Calculated properties

## an As dangling bond (backed by one As, one Ga and one In) near the interface of Al2O3 on As-terminated In0.5Ga0.5As(001), 1.4 Å into the In0.5Ga0.5As from interface 2, the lower As-terminated (001) face of In0.5Ga0.5As against Al2O3, total charge 0, reaction: among the atoms of As-Cl + H2O, a step that breaks As-Cl, Al-O, Al-O and O-H and forms As-O, O-H, O-Al, Al-Cl and Al-O
RPBE results
remark: one path at one site in one model; an end point may not be fully relaxed; the path dips below its start; not checked against measurements
energy difference between final and initial states, E_f − Ei: 1.42 eV